DFT results

formula  space group  case  theory  remark  result
orthorhombic CdSnO3(001) surface  -  t_film = 11.0 Å  MACE-MPA-0 (machine-learned potential)  -  surface energy σ 1.08 J m⁻²
Hf3Au5  P4/mmm  -  TM  -  calculated VBM–CBM gap 0.00 eV
RaPo  Fm-3m  -  DFT-PBEsol  -  conduction-band effective mass 0.12 m₀
Y2MnS4  Cmc2_1, #36  -  HISS  not the ground state  calculated widest band gap in the vicinity of the Fermi level 2.055 eV; calculated highest occupied to lowest unoccupied eigenvalue gap 2.055 eV; highest spin moment of any atom 4.591 μ_B
Ba2CuN2  I4/mmm, #139  neutral interstitial O atom (O_i), 25-atom supercell  DFT (r2SCAN)  -  largest host-atom relaxation distance 0.649 Å
Pt6NiZn2(010) surface  Fmmm, #69  t_film = 11.2 Å  DFT-PBEsol  -  D(E) averaged from about 0.2 eV below to about 0.2 eV above EF 0.967 states/eV per atom; DOS spin polarization near EF -15.88 %; highest spin moment of any atom 0.552 μ_B
Fe3GaSi2  P6/mmm  -  PBEsol+DMFT  -  largest long-lived d-shell local moment in the paramagnetic state 0.959 μ_B; maximum instantaneous local moment of a d shell 1.874 μ_B; m*/m_band 2.548
Ag2PbSnCl6  R3, #146  substitutional F on the Cl site (F_Cl) (site 1 of 2), 1 out of 24  DFT-PBEsol  -  c lattice constant 18.19 Å; average nearest-neighbor distance at the 4-coordinate dopant site 2.686 Å; volume change per atom -1.371 %
TiPd4  I4/m, #87  -  DFT (r2SCAN)  -  D(E) averaged from about 0.2 eV below to about 0.2 eV above EF 0.940 states/eV per atom
Pd3Ni2  C2/c, #15  neutral Ni-on-Pd antisite defect (Ni_Pd) (next to 6 Ni and 6 Pd), palladium-rich, 30 atoms/cell  DFT (r2SCAN)  -  ΔEf 0.04 eV
CsRbPdSe2(100) surface  Imm2, #44  t_film = 3.8 Å  hybrid DFT (HSE06)  -  electron affinity 2.69 eV
Nb2Si(100) surface  I4/mcm, #140  t_film = 12.3 Å  DFT-PBEsol  -  surface energy σ 3.16 J m⁻²
Li2AgPSe4  I-42m, #121  -  PBEsol+D3(BJ)  -  volume per atom 21.6 Å³ per atom
BaZnIn(010) surface  C2/m, #12  t_film = 10.0 Å  TM  -  D(E) averaged from about 0.2 eV below to about 0.2 eV above EF 0.692 states/eV per atom
Sr2La4Sn3O2(101) surface  I4/mmm, #139  t_film = 4.8 Å  vdW-DF-C09  -  IP 1.73 eV
AuSb2S2  P2_1/m, #11  -  hybrid DFT (HSE06)  -  calculated VBM–CBM gap 0.00 eV
ordered GaP0.625Sb0.375  R3, #146  -  TM  -  calculated highest occupied to lowest unoccupied eigenvalue gap 0.000 eV
PtPd3  P-6m2, #187  -  DFT (LDA)  -  D(E) averaged from about 0.4 eV below to about 0.4 eV above EF 1.661 states/eV per atom
Ag2GaS3  Cc  -  HISS  -  calculated VBM–CBM gap 0.00 eV
HgTeCl  -  two-dimensional crystal  hybrid DFT (HSE06)  -  electron affinity 3.71 eV
Ti2TaCo8Al  Pmm2, #25  -  DFT (r2SCAN)  doubtful  lattice parameter a 4.709 Å; b-axis length 4.716 Å; c lattice constant 6.677 Å
CoFe  P-6m2, #187  substitutional Al on the Fe site (Al_Fe), 1 out of 18  DFT (r2SCAN)  doubtful  M_tot per cell 79.12 μ_B
LuPdPb  P-62m, #189  -  DFT (r2SCAN)  -  calculated VBM–CBM gap 0.00 eV
AgHS(110) surface  Ama2, #40  t_film = 10.8 Å  hybrid DFT (HSE06)  -  IP 6.01 eV